Simulation summary

r²SCAN molecular dynamics predicts that the recoil ejection of F from the surface of clean Ge(100)-p(2×2) buckled-dimer surface after addition of 4.7 F atoms per nm² (kick along the outward normal to the F atom, which has 1 F-Ge bond to the surface and is outermost, 1.28 nm² cell at 0 K, one trajectory after a recoil of 5.18 eV) has a force on F at 7.81 fs (positive back toward the surface) of 3.43 eV/Å, a force on F at 17.49 fs (positive back toward the surface) of 2.51 eV/Å, a force on F at 30.19 fs (positive back toward the surface) of 1.19 eV/Å, a force on F at 43.3 fs (positive back toward the surface) of 0.69 eV/Å and a force on F at 61.89 fs (positive back toward the surface) of 0.34 eV/Å.